Calculated properties

Crystal	Symmetry	System	Functional	Remark	Result
Ru in place of one Cu atom 3.7 Å below the Cu(110) surface	-	-	rev-vdW-DF2	this method missed its lab check on pure metals	ΔE<sub>sub</sub> (Ru from Ru(s), Cu to Cu(s)) 0.93 eV
an isolated pair of neutral Kr and In atoms	-	lowest electronic state found, spin-unrestricted	scalar-relativistic LDA	unlike r2SCAN's	number of spin-up minus spin-down electrons with the atoms 0.6 Å apart 1
SiH<sub>2</sub>N(CH<sub>3</sub>)<sub>2</sub>(a) → SiHN(CH<sub>3</sub>)<sub>2</sub>(a) + H(a) on the Si-terminated (111) face of TiSi<sub>2</sub>, Strukturbericht C54	-	-	harmonic transition-state theory on rev-vdW-DF2	this method missed its lab check on barriers	log10(k<sub>f</sub>/s⁻¹) at 200 °C 6.4; log10(k<sub>f</sub>/s⁻¹) at 300 °C 7.6; log10(k<sub>f</sub>/s⁻¹) at 400 °C 8.4; base-10 logarithm of the per-site reverse rate constant in s⁻¹ at 300 °C and unit coverages 7.7
the reaction NH3* → NH2* + H* on Ir(111) precovered with 1.2 (MeCp) per nm²	-	1.61 nm² cell	rev-vdW-DF2	not checked against measurements	reaction energy for separately adsorbed reactants and products 0.34 eV
methylated amorphous SiO<sub>2</sub> with 2.8 Si-CH<sub>3</sub>/nm² and 1.4 OH/nm² (model of SiOCH)	-	reaction [C2H3O2]* + Ru(EtCp)(NC4H4) → EtCp* + [C2H3O2]Ru(NC4H4) (Ru(EtCp)(NC4H4) = (ethylcyclopentadienyl)(pyrrolyl)ruthenium) at a full inhibitor layer of acetic acid (bound by AcOH + OH* → C2H3O2* + H2O; 0.7 per nm²), 1.45 nm² cell	rev-vdW-DF2//r2SCAN+rVV10	not checked against measurements; one patch of a glass that a learned potential made; the by-product is still bonded; the slab may have a lower form	reaction energy ΔE<sub>r</sub> from isolated reactants to the intermediate before by-product release 2.13 eV
the gas-phase dissociation SiH(OH) → SiH + OH	-	-	B2GP-PLYP-D3(BJ)//ωB97X-D3(BJ)	not checked against measurements	bond dissociation energy at 0 K 5.07 eV
Al<sub>2</sub>SiO<sub>5</sub> (amorphous)	-	reaction Si-O + NH3 → Si-NH2 + H-O of one molecule with one Si-O bond, at one 1.6 Å bond picked for a low product, with the attacked Si bonded to 4 O, and the leaving O to 1 Si and 1 Al at an angle of 156° to the bond	r2SCAN+rVV10	this method missed its lab check on reaction energies; a learned potential made the glass; other bonds change too; the search is unsure in glasses with a metal	ΔG of reaction at 25 °C, 1 bar per gas 0.06 eV; ΔG of reaction at 400 °C, 1 bar per gas 0.74 eV; ΔG of reaction at 900 °C, 1 bar per gas 1.62 eV
AlMe3 adsorbed on bare β-Ga2O3(010)	-	coverage 0.73 per nm², intact	ωB97M-V//r2SCAN+rVV10	not checked against measurements; partly dissociated, with a bond stretched by over 18%; counts from the monomer, though the vapour can be largely dimers; the surface is metastable, as it has a lower form; at best metastable, as a reacted form is lower in r2SCAN+rVV10	E<sub>ad</sub> (negative values indicate attraction to the surface) -2.73 eV
a-InGaZnO (In:Ga:Zn = 5:1:3)	-	In atom (with a share of the trapped electrons; neighbours O at 2.03, 2.23, 2.25, 2.25 and 2.30 Å; nearest metal Zn at 2.79 Å; 2.03 Å from the defect) at an O vacancy (charge 0; the missing O was bonded to 3 In and 1 Zn; nearest metals Zn at 1.6 Å, In at 2.0 Å, In at 2.2 Å, In at 2.4 Å and In at 3.6 Å)	LAK ΔSCF on r2SCAN geometries	not checked against measurements; a learned potential made the glass; it may ionize in a larger cell	In 3d BE shift vs. mean In BE of the defect-free film -0.74 eV
Si<sub>4</sub>O<sub>5</sub>N<sub>2</sub> (amorphous)	-	reaction Si-O + H2O → Si-OH + H-O of one molecule with one Si-O bond, at one 1.65 Å bond picked for a low transition state, with the attacked Si bonded to 2 O and 2 N, and the leaving O to 2 Si at an angle of 91° to the bond	PBE0-D3(BJ) on r2SCAN+rVV10 geometries	the same calculation in r2SCAN+rVV10 missed its lab check on reaction energies; a learned potential made the glass	reaction energy ΔE referenced to the isolated molecule and the bare glass, negative if favorable -1.16 eV
O vacancy plus 2 H near the a-SiO<sub>2</sub>/a-InGaZnO<sub>4</sub> heterointerface, model 2	-	5.7 Å into the amorphous SiO2 from interface 2	HSE06 hybrid DFT	one site in one model; the passivant doesn't stay bonded at the defect; includes a wider rearrangement of the stack; an unsure charge correction; not checked against measurements	E<sub>b</sub> (positive = bound) vs. 2 isolated interstitial H atoms 5.0 Å into a-SiO<sub>2</sub>, E<sub>F</sub> at the VBM of a-InGaZnO<sub>4</sub> 1.21 eV
gaseous Rh(MeCp)(C4H6)	-	name: (butadiene)(methylcyclopentadienyl)rhodium	PBE0-D3(BJ)//ωB97X-D3(BJ)	not checked against measurements	IE_v 7.08 eV; first adiabatic ionization energy 6.60 eV
a-InGaZnO<sub>4</sub> (cooling rate 3 K/ps)	-	O atom (bonded to 2 In and 1 Ga; 3.55 Å from the defect) at interstitial H (charge +1; as a hydroxyl; nearest metals Zn at 2.4 Å, In at 2.6 Å, In at 2.7 Å, In at 2.8 Å and In at 2.8 Å)	HSE06 on r2SCAN geometries	such values missed their lab check; a learned potential made the glass	NQCC C_Q for ¹⁷O 6.05 MHz
SiO<sub>2</sub>-covered Si<sub>3</sub>N<sub>4</sub> (model 2)	-	Si atom (bonded to 3 O at 1.61 to 1.64 Å and 1 N at 1.73 Å; 0.8 Å into the amorphous SiO2 from the interface) in a stack	r2SCAN ΔSCF on HSE06 geometries	atoms' shifts narrowly missed their lab check; one small model of the interface; the frozen core made Si's shifts 12% too large in test molecules; includes this model's interface dipole	core-level shift (CLS) of Si 2p from its mean binding energy at interior sites of the amorphous Si<sub>3</sub>N<sub>4</sub> 1.31 eV
third intermediate in the aqueous cleavage of the Si-N bond of Si(NH2)2F-NH2 (a cluster model of silicon nitride) by acid hydrolysis with H3O⁺	-	3 further explicit waters, etchant at 1 mol/L, associative path; at this point: adduct	B3LYP-D4/C-PCM	-	r(Si–N_leaving) 1.993 angstrom; interatomic distance between Si and O in the new bond 1.712 angstrom; entering group–reaction centre–leaving group bond angle 85 °
Mo	Im-3m	Ca on Mo's site	RPBE + defect scattering theory	-	specific residual resistivity (dilute limit) 3.70 μΩ cm per at.%
gas-phase dissociation SiCl2(NMe2)2⁻ → SiCl2(NMe2)⁻ + NMe2	-	-	ωB97M-V//ωB97X-D3(BJ)	not checked against measurements; the ion is at best metastable; a dipole-bound anion wouldn't show in this basis	dissociation energy at 0 K 1.59 eV
MoO<sub>2</sub>Br<sub>2</sub>_ads → MoO<sub>2</sub>Br_ads + Br_ads on silicon-terminated tetragonal MoSi<sub>2</sub>(112)	-	-	harmonic transition-state theory on RPBE//rev-vdW-DF2	the surface itself rearranges	base-10 logarithm of the per-site reverse rate constant in s⁻¹ at 300 °C and unit coverages -0.7
van der Waals stack of 3 GaS monolayers in AbbA-BccB-CaaC registry	-	sites lettered from the bottom, anions in capitals	optB86b-vdW	not checked against measurements	average electrostatic potential at the atoms of layer 2 relative to those of layer 1 (layers numbered from the bottom) -9.1 mV; average electrostatic potential at the atoms of layer 3 relative to those of layer 2 (layers numbered from the bottom) -22.0 mV
formation of the TeCl⁺/SH⁻ ion pair in electron collisions with free TeCl(SH) molecules	-	-	CCSD(T)//ωB97X-D3(BJ)	not checked against measurements	thermodynamic threshold energy at 0 K 8.78 eV
hydrogen-containing amorphous carbon (36 at.% H, cell formula C<sub>96</sub>H<sub>54</sub>)	-	one CO molecule, at one cell's lowest site, centred 2.3 Å from the nearest atom of the undisturbed glass, closest contact O to H 2.38 Å	r2SCAN on r2SCAN+rVV10 geometries	not checked against measurements; the glass is a bond-switching model; for the intact gas, which may also react with the glass	binding energy of the dissolved species in the host (free gas as zero, negative if bound) 0.08 eV
polar orthorhombic (Pca21) HfO2 with Y on 6.25% of the cation sites and compensating vacancies on 1.56% of the O sites, with the dopants filling adjacent cation planes in turn, normal to the polar phase's c axis	-	stress-free, Hf30Y2O63 cell, single domain, axis 1 the long one and 3 along the polarization as counted from fluorite	r2SCAN+rVV10	not checked against measurements	piezoelectric coefficient d<sub>33</sub> -2.2 pm/V; piezoelectric coefficient d<sub>31</sub> -1.9 pm/V; piezoelectric coefficient d<sub>32</sub> -2.2 pm/V; piezoelectric coefficient d<sub>15</sub> -1.9 pm/V; piezoelectric coefficient d<sub>24</sub> 6.7 pm/V; effective piezoelectric coefficient d33,f of a clamped film along c -3.55 pm/V
Si-I	-	Ni–Al defect pair (Ni<sub>i</sub>–Al<sub>Si</sub>), charge 0, spin 1/2, about Cs symmetry, nucleus: Ni with 5 Si at 2.31 to 2.38 Å and 1 Al at 2.36 Å, part of the defect and with the most spin	PBEsol on HSE06 geometries	transition-metal guests' couplings missed their lab check; the orbital term is left out, and may be large	b(⁶¹Ni) (A∥ = a<sub>iso</sub> + 2b) 15.5 MHz
initially clean Pt(111) after adsorption of 5.0 Br atoms per nm²	-	0.80 nm² cell	r2SCAN+rVV10	from a provisional projection; r2SCAN+rVV10's magnetism here may be an artefact	mean Br-Pt ICOHP for added Br bonded to 2 Pt -1.91 eV; mean ICOBI per Br–Pt bond, added Br with 2 Pt neighbors 0.32